Q: What does HSE06 + transition-state theory with r2SCAN prefactors give for an O vacancy holding one H in amorphous In-Ga-Zn oxide (In:Ga:Zn = 3:2:1) (mean over sites) (remark: a learned potential made the glass; not checked against measurements; in r2SCAN it would probably ionise first at some sites; leaves out hops that are too fast for the theory, which lowers the mean)?
A: The common logarithm of the jump frequency in s⁻¹ for the lowest-barrier H migration step among metal cations, charge state +1, at 400 °C is 1.3.